MoV$_{4}$ in I4/m, lattice fixed to that of MoFe$_{4}$ by GGA-PBEsol => density of states within about 0.2 eV of the Fermi level 1.166 states/eV per atom
Ti$_{6}$As in P$\bar{3}$1m by GGA-PBEsol => density of states within about 0.2 eV of the Fermi level 0.666 states/eV per atom, shear modulus (Hill average) 47.82 GPa, Young's modulus (Hill average) 123.8 GPa, elastic constant C11 195.7 GPa, elastic constant C12 63.63 GPa, elastic constant C13 63.90 GPa
Zr$_{2}$NbMo$_{5}$ in C2/m by optB86b-vdW => density of states within about 0.2 eV of the Fermi level 0.895 states/eV per atom
ordered Ba$_{0.75}$Ca$_{0.25}$ in Fm$\bar{3}$m by rMS-RPBEl => density of states within about 0.2 eV of the Fermi level 1.660 states/eV per atom
TiTe$_{3}$ in P2$_{1}$/m, under an applied pressure of 8 GPa by HSE06+D3(BJ) => density of states within about 0.2 eV of the Fermi level 0.233 states/eV per atom
Zr$_{3}$W in Pm$\bar{3}$n by GGA-PBEsol => density of states within about 0.2 eV of the Fermi level 1.464 states/eV per atom
Mn$_{2}$Co$_{3}$In in Cmmm by GGA-PBEsol => density of states within about 0.2 eV of the Fermi level 0.645 states/eV per atom, spin polarisation near the Fermi level 56.98 %, shear modulus (Hill average) 92.62 GPa, Young's modulus (Hill average) 240.1 GPa, largest spin moment on one atom 2.736 μB, Poisson's ratio (Hill average) 0.296
Ca$_{2}$Cu$_{2}$AsSb in P$\bar{6}$m2, (10$\bar{1}$0) biaxial strain, ε = +2.4% by MS-PBEl => density of states within about 0.2 eV of the Fermi level 0.188 states/eV per atom, energy relative to the unstrained cell 7.057 meV/atom, mean in-plane stress, positive in tension 2.568 GPa
ZrHfMo in I4mm, lattice fixed to that of ZrNbMo by HSE => density of states within about 0.2 eV of the Fermi level 1.169 states/eV per atom, mean Fermi velocity 3.764 10⁵ m/s
MgSc$_{2}$Pd$_{3}$ in P4/mmm by GGA-PBEsol => density of states within about 0.2 eV of the Fermi level 0.530 states/eV per atom, Drude plasma energy (mean over directions) 5.918 eV, Drude plasma energy (in the basal plane) 5.676 eV, Drude plasma energy (along c) 6.374 eV, resistivity times mean free path, ρλ (mean over directions) 9.126 10⁻¹⁶ Ω m², resistivity times mean free path, ρλ (in the basal plane) 10.20 10⁻¹⁶ Ω m²
Mg$_{2}$LaS$_{3}$ in P$\bar{3}$m1 by LDA (VWN) => density of states within about 0.2 eV of the Fermi level 0.310 states/eV per atom
RuNiRh in I4mm by optB88-vdW => density of states within about 0.2 eV of the Fermi level 1.423 states/eV per atom, mean Fermi velocity 3.327 10⁵ m/s
BaCaGa in P4/nmm by r2SCAN+SOC => density of states within about 0.2 eV of the Fermi level 0.635 states/eV per atom
CuAgIn$_{4}$ in P4/mmm by HSE => density of states within about 0.2 eV of the Fermi level 0.309 states/eV per atom
LaGa$_{3}$Al$_{2}$ in P$\bar{3}$m1 by GGA-PBEsol => density of states within about 0.2 eV of the Fermi level 0.301 states/eV per atom, shear modulus (Hill average) 40.10 GPa, Young's modulus (Hill average) 101.7 GPa, elastic constant C11 128.7 GPa, elastic constant C12 60.32 GPa, elastic constant C13 40.06 GPa
ZrGe in Cmcm, (001) biaxial strain, ε$_{∥}$ = +3%, ε$_{⊥}$ = 0 by r²SCAN => density of states within about 0.2 eV of the Fermi level 0.388 states/eV per atom, mean Fermi velocity 4.163 10⁵ m/s, energy relative to the unstrained cell 30.01 meV/atom, mean in-plane stress, positive in tension 7.898 GPa